| Compound | Space group | Functional | Calculated min. direct gap [eV] | Calculated band gap including spin-orbit coupling [eV] | Calculated min. direct gap (incl. SOC) [eV] |
|---|---|---|---|---|---|
| Hg2SeBrCl | C2/m, #12 | hybrid DFT (HSE06) | 2.50 | 2.24 | 2.47 |